Simulation summary

When Gd2VAsO8 in Pmma (2 + 2 superlattice) is calculated with HSE06 hybrid DFT, the largest spin moment on one atom is 6.943 μB.
We ran r2SCAN meta-GGA on CsNaZn2As2 in P4mm and found that its electron effective mass is 0.11 electron masses.
We ran r2SCAN meta-GGA on PdPt2NiSiGe in P3m1 (3 + 3 superlattice) and found that its volume is 14.6 Å³ per atom.
When GeSiC in I-4m2 is calculated with vdW-DF2 (remark: doubtful: the gap is so narrow that the bands may be crossed or inverted), the calculated band gap is 0.13 eV.
When Mo2W2Ir2PtAg in Pmm2 (1 + 1 superlattice) is calculated with GGA-PBEsol, the density of states within about 0.4 eV of the Fermi level is 0.565 states/eV per atom.
We ran SevenNet-l3i5 (machine-learned potential) on GaAlO2 in R-3m and found that its formation energy is -2.18 eV per atom.
We ran SCAN on LaYNi2Au in Amm2 (1 + 1 superlattice) and found that its calculated band gap is 0.00 eV.
When HfZrNi2Au2Al2 in P-3m1 (2 + 2 superlattice) is calculated with PET-OMat-S (machine-learned potential), the formation energy is -0.60 eV per atom.
When W6SnPb in Pm-3 (1 + 1 superlattice) is calculated with SCAN, the formation energy is 0.64 eV per atom.
When BiSbTe2Se2 in Cm (1 + 1 superlattice) is calculated with DFT-LDA, the calculated band gap is 0.26 eV.
When MoAl5 in P6322 is calculated with AM05, the density of states within about 0.4 eV of the Fermi level is 0.199 states/eV per atom.
We ran HSE06 hybrid DFT on Sr2MgZnP2F2 in P-4m2 (1 + 1 superlattice) and found that its formation energy is -2.11 eV per atom.
When HgAsP in Pbcm (2 + 2 superlattice) is calculated with HSE06 hybrid DFT, the calculated band gap is 0.00 eV.
We ran MS-PBEl on Fe4Ni2AlGa in P-4m2 (1 + 1 superlattice) and found that its formation energy is -0.31 eV per atom.
When Ni6SiGe in Fm-3m (1 + 1 superlattice) is calculated with LAK, the formation energy is -0.23 eV per atom.
When Sc3BiSe2 in Immm is calculated with SevenNet-l3i5 (machine-learned potential), the volume is 22.6 Å³ per atom.